| Formula | Method | Remark | Result |
|---|---|---|---|
| gas-phase reaction [Mg(CF3)2]2 → 2 Mg(CF3)2 | r2SCAN-D4//PBE0-D3(BJ) | not checked against measurements; a species has a lower, rearranged form | dissociation enthalpy at 298 K 204.1 kJ/mol |
| gas-phase reaction [Al(NCO)3]2 → 2 Al(NCO)3 | ωB97M(2)//PBE0-D3(BJ) | not checked against measurements | dissociation enthalpy at 298 K 195.6 kJ/mol |
| gas-phase reaction [La(NMe2)3]2 → 2 La(NMe2)3 | ωB97M(2)//PBE0-D3(BJ) | not checked against measurements | dissociation enthalpy at 298 K 208.7 kJ/mol |
| gas-phase reaction [GaCl2(OtBu)]2 → 2 GaCl2(OtBu) | r2SCAN-D4//PBE0-D3(BJ) | not checked against measurements | dissociation enthalpy at 298 K 241.1 kJ/mol |
| gas-phase reaction [NiCl2]2 → 2 NiCl2 | ωB97M(2)//PBE0-D3(BJ) | not checked against measurements; a ground state's spin is unsure | dissociation enthalpy at 298 K 130.5 kJ/mol |
| gas-phase reaction [InH2I]2 → 2 InH2I | CCSD(T)//PBE0-D3(BJ) | not checked against measurements | dissociation enthalpy at 298 K 110.2 kJ/mol |
| gas-phase reaction [BMe2(OiPr)]2 → 2 BMe2(OiPr) | ωB97M-V//PBE0-D3(BJ) | not checked against measurements; the dimer is a loose pair | dissociation enthalpy at 298 K 19.2 kJ/mol; Gibbs energy of reaction at 298 K and 1 bar -35 kJ/mol; Gibbs energy of reaction at 500 K and 1 bar -75 kJ/mol; Gibbs energy of reaction at 700 K and 1 bar -116 kJ/mol |
| gas-phase reaction [NiI2]2 → 2 NiI2 | PBE0-D3(BJ) | not checked against measurements; a ground state's spin is unsure | dissociation enthalpy at 298 K 137.2 kJ/mol; reaction entropy at 298 K and 1 bar 166 J/(mol K) |
| gas-phase reaction [GeEt2]2 → 2 GeEt2 | PBE0-D3(BJ) | not checked against measurements | dissociation enthalpy at 298 K 174.7 kJ/mol; reaction entropy at 298 K and 1 bar 195 J/(mol K) |
| the gas-phase reaction [InF3]2 → 2 InF3 | ωB97M-V//PBE0-D3(BJ) | - | dissociation enthalpy at 298 K 198.9 kJ/mol; Gibbs energy of reaction at 298 K and 1 bar 149 kJ/mol; Gibbs energy of reaction at 500 K and 1 bar 114 kJ/mol; Gibbs energy of reaction at 700 K and 1 bar 78 kJ/mol |
| gas-phase reaction [GaF]2 → 2 GaF | ωB97M(2)//PBE0-D3(BJ) | - | dissociation enthalpy at 298 K 85.8 kJ/mol |
| gas-phase reaction [PbCl2]2 → 2 PbCl2 | CCSD(T)//PBE0-D3(BJ) | not checked against measurements | dissociation enthalpy at 298 K 128.0 kJ/mol |
| the gas-phase reaction [SrCl2]2 → 2 SrCl2 | PBE0-D3(BJ) | not checked against measurements | dissociation enthalpy at 298 K 231.5 kJ/mol; reaction entropy at 298 K and 1 bar 175 J/(mol K) |
| gas-phase reaction [MoOCl4]2 → 2 MoOCl4 | ωB97M(2)//PBE0-D3(BJ) | not checked against measurements | dissociation enthalpy at 298 K 48.4 kJ/mol |
| gas-phase reaction [AlCl2(OiPr)]2 → 2 AlCl2(OiPr) | PBE0-D3(BJ) | not checked against measurements | dissociation enthalpy at 298 K 307.7 kJ/mol; reaction entropy at 298 K and 1 bar 220 J/(mol K) |
| the gas-phase reaction Co2(CO)8 → 2 Co(CO)4 | PBE0-D3(BJ) | not checked against measurements | dissociation enthalpy at 298 K 83.7 kJ/mol; reaction entropy at 298 K and 1 bar 219 J/(mol K) |